Simulation summary

PET-OMat-S (machine-learned potential) gives hexagonal Nb5As2P3 [P-6m2] an elastic constant C44 of 167.1 GPa, a Poisson's ratio (Hill average) of 0.243, a longitudinal speed of sound in a polycrystal of 6.755 km/s, a transverse speed of sound in a polycrystal of 3.933 km/s and an elastic Debye temperature of 507.1 K.
PET-OMat-S (machine-learned potential) gives SrNi2Al [R-3m] an elastic constant C44 of 16.26 GPa, a Poisson's ratio (Hill average) of 0.296, a longitudinal speed of sound in a polycrystal of 4.485 km/s, a transverse speed of sound in a polycrystal of 2.413 km/s and an elastic Debye temperature of 296.1 K.